* OH-terminated α-cristobalite SiO2(101) with 4.9 single Si-OH groups per nm², gain peak (mostly the symmetric C-H stretch of CH3 bonded to N) in the infrared difference spectrum (after less before, reacting groups only, field normal to the surface, 20 cm-1 line width) of the step Hf-O-H* + Zr(NMe2)4 → Hf-O-Zr(NMe2)3* + HNMe2 (earlier: HfCl4 binds at O-H and loses Cl as HCl, then H2O replaces the grafted group's Cl with OH, releasing HCl (three times)), 1.6 nm² cell: r2SCAN+rVV10 (remark: not checked against measurements; the product may have lower forms) IR intensity increase ΔI per cell, as one line of the same peak height 170 km/mol